Simulation summary

Task: estimate the SevenNet-l3i5 (machine-learned potential) result for a substitutional Ge impurity at the Pt site (Ge_Pt) in LiPtF6 in #148 (sublattice concentration 1/4).
Answer: energy of substitution -4.76 eV

Task: estimate the GGA-PBEsol result for a substitutional Li impurity at the Na site (Li_Na) in NaCaHSiO4 in #4 (sublattice concentration 1/4).
Answer: energy of substitution -0.25 eV

Task: estimate the GGA-PBEsol result for Ti substituting for Hf in HfO2 in P42/nmc (under +0.5% of biaxial strain in the (001) plane, 1 in 8) (remark: doubtful).
Answer: energy of substitution 1.64 eV

Task: estimate the GGA-PBEsol result for a substitutional Bi impurity at the Pb site (Bi_Pb) in PbSnSSe in #160 (sublattice concentration 1/7).
Answer: energy of substitution 0.80 eV

Q: What does MACE-MPA-0 (machine-learned potential) give for a substitutional Si impurity at the In site (Si_In) in hexagonal InGaO3 in #194 (sublattice concentration 1/6)?
A: The energy of substitution is -1.49 eV.

Q: What does DFT-LDA give for a substitutional Ga impurity at the Al site (Ga_Al) (site 1 of 3) in HfAl3 in #12 (sublattice concentration 1/24) (remark: doubtful: it includes the strain energy of another functional's geometry)?
A: The energy of substitution is -0.11 eV.

Q: What does PBE+D3(BJ) give for Bi substituting for Te (site 3 of 3) in Mo4S3Se2Te3 in Cm (1 in 6)?
A: The energy of substitution is 1.13 eV.

Task: estimate the GGA-PBE result for a substitutional Sb impurity at the S site (Sb_S) in LaCuOS in #129 (sublattice concentration 1/8).
Answer: energy of substitution 2.16 eV

Q: What does WC give for a substitutional Ti impurity at the Nb site (Ti_Nb) in NbP in #109 (sublattice concentration 1/18) (remark: doubtful: it includes the strain energy of another functional's geometry)?
A: The energy of substitution is -0.08 eV.

Task: estimate the GGA-PBE result for a substitutional Sb impurity at the Ge site (Sb_Ge) in a sheet of GeSe2 (sublattice concentration 1/12).
Answer: energy of substitution -0.07 eV

Q: What does GGA-PBE give for a substitutional Pb impurity at the Ga site (Pb_Ga) (site 2 of 3) in Ga6AsN5 in #157 (sublattice concentration 1/18)?
A: The energy of substitution is 2.91 eV.

Task: estimate the GGA-PBEsol result for Se substituting for Cl in Ca3AsCl3 in Pm-3m (1 in 12).
Answer: energy of substitution 2.36 eV

Q: What does rVV10 give for a substitutional Cl impurity at the O site (Cl_O) (site 3 of 3) in CrO3 in #40 (sublattice concentration 1/24)?
A: The energy of substitution is 1.83 eV.

Task: estimate the GGA-PBE result for a substitutional Zn impurity at the Ni site (Zn_Ni) in CoNi3Si8 in #221 (sublattice concentration 1/6) (remark: doubtful: it includes the strain energy of another functional's geometry).
Answer: energy of substitution 3.01 eV

Q: What does r²SCAN give for O substituting for N (site 2 of 4) in Si2GeN4 in P21/m (1 in 16) (remark: doubtful: it includes the strain energy of another functional's geometry)?
A: The energy of substitution is -0.04 eV.

Q: What does GGA-PBE give for a substitutional Br impurity at the O site (Br_O) (site 1 of 4) in Lu2TaNbO8 in #3 (sublattice concentration 1/16)?
A: The energy of substitution is 5.84 eV.

Task: estimate the GGA-PBEsol result for a substitutional P impurity at the As site (P_As) in zinc-blende InAs (sublattice concentration 1/16) (remark: doubtful: it includes the strain energy of another functional's geometry).
Answer: energy of substitution 0.07 eV

Q: What does GGA-PBE give for F substituting for O (site 2 of 4) in Ba2SrZr2SnO9 in Cmmm (1 in 18)?
A: The energy of substitution is 0.66 eV.

Task: estimate the PET-MAD-S 1.6 (machine-learned potential) result for a substitutional P impurity at the S site (P_S) (site 6 of 8) in NbWMo2S8 in #1 (sublattice concentration 1/16) (remark: doubtful: it includes the strain energy of another functional's geometry).
Answer: energy of substitution 1.74 eV

Q: What does MACE-MPA-0 (machine-learned potential) give for Cl substituting for Te (next to 1 Cd and 3 Mg) in CdMgTe2 in P3m1 (1 in 18)?
A: The energy of substitution is -0.48 eV.

Q: What does MACE-MPA-0+D3(BJ) (machine-learned potential) give for S substituting for N (next to 3 Sc and 3 Y) in YScAlN3 in P3m1 (1 in 12)?
A: The energy of substitution is 0.96 eV.

Task: estimate the GGA-PBEsol result for a substitutional Bi impurity at the Mg site (Bi_Mg) (site 1 of 3) in CaMg7Si4 in #215 (sublattice concentration 1/14) (remark: doubtful: it includes the strain energy of another functional's geometry).
Answer: energy of substitution 1.25 eV

Q: What does DFT-LDA give for a substitutional S impurity at the N site (S_N) in Ca2NCl in #164 (sublattice concentration 1/9) (remark: doubtful: it includes the strain energy of another functional's geometry)?
A: The energy of substitution is 0.12 eV.

Task: estimate the GGA-PBEsol result for a substitutional Nb impurity at the Zr site (Nb_Zr) in ZrCuSiAs in #129 (sublattice concentration 1/8).
Answer: energy of substitution 1.24 eV